Calculated properties

Task: estimate the LDA result for the V_Na⁰ defect in Na₂Pd₃O₄ (Immm) (36-atom cell, μi = μi(pure element)) (remark: doubtful: it includes the strain energy of another functional's geometry).
Answer: ΔEf 2.4 eV

Task: estimate the PET-OMat-S+D3(BJ) (machine-learned potential) result for a neutral Cd vacancy (site 2 of 2) in Cd2ZnS3 (Pmn21) (24-atom cell, from the pure elements).
Answer: ΔEf 4.0 eV